Computed values

1. Cu$_{2}$InTe$_{4}$Y in P2/m: PET-OMat-S (machine-learned potential) shear modulus (Hill average) 16.13 GPa, Young's modulus (Hill average) 42.33 GPa, Poisson's ratio (Hill average) 0.312, longitudinal speed of sound in a polycrystal 3.095 km/s, transverse speed of sound in a polycrystal 1.619 km/s, elastic Debye temperature 176.8 K